crystal  space group  system  functional  result
orthorhombic UCdO4  #65  neutral uranium on the cadmium site, 24-site supercell  mBEEF  theoretical widest band gap in the vicinity of the Fermi level 1.361 eV; theoretical gap between the highest occupied and lowest unoccupied levels 0.000 eV
WC-type MoN  P-6m2  Sb substituting for Mo, 5.56% Sb  r2SCAN meta-GGA  density of states within about 0.4 eV of the Fermi energy 0.524 states/eV per atom